{"compound": "ZnPt2Rh", "space_group": "#65", "system": "Fe-for-Rh substitution (Fe_Rh), site fraction 1/8", "method": "PBEsol", "density of states within about 0.4 eV of the Fermi energy [states/eV per atom]": 0.728, "spin polarization around the Fermi energy [%]": -1.60, "net μ_spin per cell [μB]": 2.321, "largest local magnetic moment (spin contribution) [μB]": 2.905}
{"compound": "ordered Ga0.5Al0.5Te0.375Se0.625", "space_group": "#156", "system": "neutral vacancy on the Te sublattice (V_Te) (site 2 of 3), cell size N_atoms = 48", "method": "rev-vdW-DF2", "calculated electronic gap between occupied and empty levels [eV]": 0.107}
{"compound": "Hf2PtNiSi2", "space_group": "R3m", "system": "(11-20) surface, 6.3 Å film", "method": "HSE12s", "remark": "doubtful: the run may have ended in a false, metastable or unconverged electronic or spin state", "calculated Eg [eV]": 0.00}
{"compound": "CuK2RbCs2Sb2", "space_group": "#166", "system": "Sr-for-Rb substitution (Sr_Rb), site fraction 1/4", "method": "PBEsol", "remark": "doubtful: the moment doesn't fit the electron count, so bands are partly filled on this k-mesh", "net μ_spin per cell [μB]": 0.749, "largest local magnetic moment (spin contribution) [μB]": 0.050}
{"compound": "HfZr5In8", "space_group": "Cmmm", "method": "r²SCAN", "atomic volume [Å^3/atom]": 23.7}
{"compound": "TlIn2WO3F3", "space_group": "R3", "method": "HSE06", "heat of formation [eV/atom]": -1.85}
{"compound": "Al4Cu2Ti(11-20) slab", "space_group": "#160", "system": "5.6 Å thick", "method": "r²SCAN", "mean nearest-neighbor separation [Å]": 2.564, "extent of the slab's atomic coordinates along the surface normal [Å]": 4.237, "smallest interatomic separation [Å]": 2.404}
{"compound": "NiPt2Co2Fe5", "space_group": "#99", "method": "PBEsol", "remark": "without LO-TO splitting", "highest Γ-point phonon frequency [cm^-1]": 276}
{"compound": "TiInNaF6", "space_group": "#149", "system": "O-for-F substitution (O_F), site fraction 1/18", "method": "PBEsol", "net μ_spin per cell [μB]": 1, "largest local magnetic moment (spin contribution) [μB]": 0.172}
{"compound": "β-Cu4Ti(001) slab", "system": "19.2 Å thick", "method": "PBEsol", "surface energy γ [J/m²]": 2.12}
{"compound": "ordered Sn0.2Ge0.8", "space_group": "#8", "system": "neutral vacancy on the Ge sublattice (V_Ge) (site 8 of 8), cell size N_atoms = 30", "method": "r2SCAN+rVV10", "density of states within about 0.4 eV of the Fermi energy [states/eV per atom]": 0.207}
{"compound": "AuNa2Rb3Sb2", "space_group": "#166", "method": "PBEsol", "hole effective mass (harmonic mean over directions) [m_0]": 0.498, "G_Hill [GPa]": 10.84, "Young's modulus E in the Hill approximation [GPa]": 27.37, "stiffness matrix element C11 [GPa]": 36.96, "stiffness matrix element C12 [GPa]": 12.32}
{"compound": "Pd4Cr", "space_group": "#87", "method": "mBEEF", "remark": "not the ground state", "atomic volume [Å^3/atom]": 14.6}
{"compound": "Ti3InS6", "space_group": "P-3m1", "system": "neutral S vacancy (site 2 of 3), 30-atom cell, from the pure elements", "method": "MS-PBEl", "remark": "doubtful: it includes the strain energy of another functional's geometry", "ΔEf [eV]": 2.10}
{"compound": "WO3", "space_group": "Pbcn", "system": "Ru substituting for W, 1 in 8", "method": "HSE06", "remark": "doubtful: the cell isn't fully relaxed", "calculated widest gap in the density of states around EF [eV]": 1.528, "calculated electronic gap between occupied and empty levels [eV]": 1.528, "net μ_spin per cell [μB]": 2, "largest local magnetic moment (spin contribution) [μB]": 0.884, "expt.": "WO3 (P21/c): band gap 2.7 eV (n-type)"}
{"compound": "TaNb3C4", "space_group": "Pm-3m", "system": "W substituting for Ta, 1 in 4", "method": "PBEsol", "unit-cell edge length a [Å]": 4.440, "⟨d⟩ from the doped site to its 6 NNs [Å]": 2.210, "lattice volume change on a per-atom basis [%]": -0.475}